Crystal  Space group  Case  Method  Remark  Magnetic moment [μB per atom]
WMn4  No. 87  -  r²SCAN  -  1.16
Mo2IrO6  No. 164  -  r2SCAN+SOC  not the ground state  0.43
Pu3Si2  No. 127  -  r²SCAN  -  3.45
BaNiTe2O8  No. 148  spin-parallel state  HSE  -  0.17
Y3TiO  Pm-3m  -  r²SCAN  -  0.60
Fe2PdPtTe8  No. 12  -  v2-sregTM  -  0.16
Mg2MoInO6  R3  -1% biaxial strain in the (0001) plane  PBEsol+U  -  0.10
Mn3IrRhSe8  Cm  at 4 GPa  rMS-RPBEl  not the ground state  0.75
MgAg2MnO4  No. 10  biaxially strained by -2.25% in the (001) plane  LDA  -  0.37
Ni2AgCu5  No. 12  -  HSE03  -  0.19
YReNi4  No. 216  -  r2SCAN+rVV10  -  0.67
HgMnSeTe  No. 156  keeping the HgZnSeTe lattice  r²SCAN  -  1.25
Ta2CoAl4  No. 8  -  MS-PBEl  -  0.21
Co2Pt  No. 164  biaxially strained by -1% in the (0001) plane  GGA-PBEsol  -  1.21
Mn2RuSn  No. 216  spin-parallel state  OFR2  -  1.82
TaNbNiAl  No. 216  keeping the TaMoNiAl lattice  HSE  -  0.00